{"compound": "Mn₅NiSi₆", "space_group": "P2₁, no. 4", "method": "r2SCAN", "density [g/cm³]": 5.98, "energy above competing phases [meV/atom]": 20, "cohesive energy [eV/atom]": 4.41, "states at Fermi level [per eV per atom]": 0.36}